First-principles data

According to r2SCAN+rVV10, the polar Pca2₁ phase of ZrO2 with 6.25 cat.% Er and compensating vacancies on 1.56% of O sites (polar-phase (001) in-plane lattice, ε_∥ = -2%, this phase in its lowest-energy epitaxial orientation, single quasirandom Zr30Er2O63 supercell) has a mean Er charge state from Bader partitioning, positive for electron loss of 2.20 e, a mean Zr charge state from Bader partitioning, positive for electron loss of 2.68 e and a mean O charge state from Bader partitioning, positive for electron loss of -1.35 e.